metathesis reaction HfH(CH3O)3 + AlH3 → HfH2(CH3O)2 + AlH2(CH3O) in the gas phase by ωB97M-V//ωB97X-D3(BJ) (remark: not checked against measurements; the saddle lies below the separated products) → enthalpy barrier at 298 K with respect to the free reactants on the singlet potential energy surface -49.2 kJ/mol